When Sr$_{\mathrm{La}}$–H$_{\mathrm{i}}$ in A-La$_{2}$O$_{3}$ (most stable configuration of each charge state) is calculated with DFT-HSE06 (remark: not checked against measurements), the ΔE$_{f}$ (q = 0) at a hydrostatic volume change ΔV/V$_{0}$ = -1.5% is 63 meV, the ΔE$_{f}$ (q = 0) at a hydrostatic volume change ΔV/V$_{0}$ = +1.5% is -70 meV, the change in defect formation energy at -2% biaxial strain in the (001) plane for charge state 0 is 186 meV, the change in defect formation energy at +2% biaxial strain in the (001) plane for charge state 0 is -221 meV, the ΔE$_{form}$ (-1% strain, uniaxial stress ∥ [100], q = 0, most stable orientation) is 0 meV and the ΔE$_{form}$ (+1% strain, uniaxial stress ∥ [100], q = 0, most stable orientation) is -42 meV.
We ran r²SCAN+rVV10//rev-vdW-DF2 on the reaction N2H4* → 2 NH2* on Ru(0001) precovered with 2.0 tmm per nm² (1.02 nm² cell, tmm: trimethylenemethane) (remark: the same calculation in rev-vdW-DF2 missed its lab check on clean surfaces' barriers) and found that its E$_{TS}$ − E$_{IS}$, with the adsorbed reactant as initial state is 0.37 eV, its reverse activation barrier from the separately adsorbed products is 2.33 eV and its difference in gas-referenced transition-state energy between the covered and clean surfaces (covered − clean) is 0.40 eV.
We ran DFT-HSE06 on an O dangling bond (backed by one Si) with added F near the interface of SiO2 on Si(001) (model 2) (a-SiO$_{2}$ side of interface 2, d = 3.8 Å) (remark: one site in one model; shallow levels aren't counted; a lower structure may be missing; the passivant doesn't stay bonded at the defect; the defect moves or rebonds away from this site; its depth differs with its charge) and found that its stable charge state throughout the Si band gap is -1 e.
We ran r²SCAN+rVV10 on the band of the antisymmetric Mo-O stretch of O bonded to Mo (mixed with the bend of OH bonded to Si; one mode per cell) at the reacting site after the step O-H* + MoO2Cl2 → O-MoO2Cl* + HCl on fully OH-passivated Si(111) (one group on each first-layer atom) (in-plane cell area of 1.2 nm²) (remark: not checked against measurements; an idealized termination; the product may have lower forms) and found that its IR band intensity per simulation cell (electric field along the surface normal) is 5.8 km/mol.
We ran DFT-r2SCAN on Ga-doped polar orthorhombic Hf$_{0.5}$Zr$_{0.5}$O$_{2}$ (Pca2₁) with Ga on 12.5% of cation sites and charge-compensating vacancies on 3.12% of O sites (lattice-matched to the polar phase's (111) plane under 0% biaxial strain, own minimum-energy orientation, cation disorder from a single Hf$_{14}$Zr$_{14}$Ga$_{4}$O$_{62}$ SQS) (remark: not checked against measurements) and found that its smallest pseudocubic lattice constant is 5.025 Å, its intermediate pseudocubic lattice parameter is 5.088 Å and its longest pseudocubic lattice parameter is 5.267 Å.
When the point defect Ge$_{\mathrm{Al}}$ in AlSb (1×10²⁰ cm⁻³ defects in the -1 charge state, Ge displaced on relaxation into an interstitial–vacancy-like pair, without phonon–carrier scattering) is calculated with r²SCAN + T-matrix and Boltzmann transport (remark: this method missed its lab check on dopants that give free carriers; the defect's scattering is probably a little low), the relative lowering of the 300 K lattice thermal conductivity is 71 % and the 300 K thermal resistivity rise due to defects is 39 m K/kW.
We ran DFT-r2SCAN on InAlP$_{2}$ (P-4m2) containing 1.4×10²¹ Zn atoms/cm³ in place of 12.5% of the Al atoms (ordered alloy phase, periodic dopants in the neutral charge state, undoped r2SCAN lattice vectors, spin-orbit effects omitted) (remark: not checked against measurements) and found that its v$_{doped}$/v$_{undoped}$ (band velocity at the Fermi surface, supercell folding corrected) is 1.03, its Bloch spectral weight of the unfolded band at the Fermi level E$_{F}$ is 76 %, its Zn-derived fraction of the band at the Fermi level E$_{F}$ is 4.5 % and its band weight on replaced host atom (undoped, at FS) is 0.7 %.
We ran r²SCAN+rVV10 on the band of the Hf-N stretch of NH2 bonded to Hf (mixed with the rock of CH3 bonded to N; 2 modes per cell) at the reacting site before the step N-Hf(NH2)(NMe2)2* + NH3 → N-Hf(NH2)2(NMe2)* + HNMe2 (earlier: Hf(NMe2)4 binds at N-H and loses NMe2 as HNMe2, then NH3 replaces the grafted group's NMe2 with NH2, releasing HNMe2) on β-Si$_{3}$N$_{4}$(0001) (NH$_{2}$: 6.0 nm⁻², NH: 6.0 nm⁻²) (in-plane cell area of 1.5 nm²) (remark: less sure, as it couples to atoms that were held) and found that its share of the assigned vibration in the band is 31 %.
When the etch step (*C)3CF + HF(g) → (*C)2CF2 + *CH (HF breaking the C-C back bond) on F-terminated diamond(111), one F per top-layer C atom (simulation cell of 0.88 nm²) is calculated with HSE06-D3(BJ)//r²SCAN+rVV10 with a ωB97M-V cluster correction (remark: not checked against measurements), the ΔE$_{ads}$ prior to reaction (< 0 when bound) is -0.07 eV and the product energy relative to the separated reactants is 8.20 eV.
We ran DFT-HSE06 on Li$_{\mathrm{Ga}}$–H$_{\mathrm{i}}$ in monoclinic Ga$_{2}$O$_{3}$ (gallium site having 4 oxygen neighbours, mean distance 1.84 Å, excess of spin-up over spin-down worth 2 μB at charge +1 and 1 μB at charge 0) (remark: the carrier changes its orbital on the way; from an extrapolated curve; such barriers missed their lab check, and real ones can be far lower) and found that its classical electron trapping barrier from configuration-coordinate potential energy curves, defect charge +1 before capture is 0.60 eV.
We ran rev-vdW-DF2 on an ordered monolayer of the carboxylic acid C7H6O2 (R-COOH → RCOO* + H*, R = phenyl, H* on a surface anion) on adsorbate-free GaN(10$\bar{1}$0) (3.04 molecules per square nanometre, with 1 in the computational cell) (remark: not checked against measurements) and found that its per-molecule reaction energy ΔE$_{r}$ (from the uncoated surface and gaseous reactant, ΔE$_{r}$ < 0 favorable) is -3.70 eV and its areal reaction energy ΔE/A (uncoated surface and gas as reference, ΔE < 0 favorable) is -11.3 eV/nm².
When the B PKA in BN (hexagonal BN structure, bonded to 3 N, 192-atom cell at 0 K, at r2SCAN+rVV10's lattice, kicked about 3° off [0001], 88° from pointing at a bonded neighbour, on a line that passes 0.2 Å from the N atom 3.2 Å ahead, one trajectory after a recoil of 39.1 eV) is calculated with r²SCAN molecular dynamics, the PKA displacement at t = 256.57 fs is 0.47 Å and the PKA displacement at t = 385.86 fs is 0.18 Å.
When gaseous ZrMe (name: methylzirconium) is calculated with binary-encounter-Bethe (BEB) theory on G0W0 levels//ωB97X-D3(BJ) (remark: not checked against measurements; a ground state's spin is unsure), the σ$_{ion}$ (total, electron impact, 8 eV) is 1.33 Å², the σ$_{ion}$ (total, electron impact, 10 eV) is 2.76 Å², the σ$_{ion}$ (total, electron impact, 12 eV) is 4.12 Å², the σ$_{ion}$ (total, electron impact, 15 eV) is 5.78 Å², the σ$_{ion}$ (total, electron impact, 20 eV) is 7.94 Å² and the σ$_{ion}$ (total, electron impact, 30 eV) is 10.1 Å².
When a surface Ta atom (bonded to 3 N, and to 2 Cl of the adsorbate; level with the adsorbate-free surface's top heavy atom; one of 2 alike) beside reacted MoCl5 (split into Cl2Mo (on Ta) and 3 × Cl (on Ta)) on bare θ-TaN(0001), ending in Ta (θ = 1.12 nm⁻²) is calculated with RPBE ΔSCF on r²SCAN+rVV10 geometries (remark: its lab check passed, but had no case like this; the surface is metastable, as it has a lower form; its calibration, in a metal, may not carry over; other products may be lower), the Ta 4f7/2 binding energy (referenced to the Fermi level, calibrated to one measured line) is 23.04 eV.
We ran r²SCAN ΔSCF on r²SCAN+rVV10 geometries on a C atom (in a molecule with no bond to the surface; bonded to 3 C and Ru; one of 3 alike) of intact adsorbed (2,4-dimethylpentadienyl)(ethylcyclopentadienyl)ruthenium on a-Al$_{2}$O$_{3}$ (7.2 OH/nm²) (θ = 0.90 nm⁻²) (remark: its lab check passed, but had no case like this; one small patch, and a learned potential made the glass; the surface is metastable, as it has a lower form) and found that its E$_{B}$(C 1s) (adsorbate-free surface E$_{vac}$ = 0, calibrated to one experimental line) is 289.88 eV.
We ran HISS on the point defect Cu$_{\mathrm{Ti}}$ in rutile TiO$_{2}$ (net spin moment: 2 μB for charge -1, 1 μB for charge -2) (remark: depends on the cell's size; such values missed their lab check) and found that its PL band width W(0 K) for electron capture by the -1 state is 0.52 eV.